Compound	Symmetry	Theory	Energy of formation [eV per atom]
GaIn4P2As3	Imm2	SOGGA	-0.17